When Ti3CN2 (P-3m1) (+1.5% biaxial strain in the (11-20) plane) is calculated with PBE, the volume is 10.0 Å³/atom.

We ran PBEsol on hexagonal iron monotelluride (P6_3/mmc, No. 194) (+1% uniaxial deformation along [0001]) and found that its net magnetic moment is 0.74 μB/atom.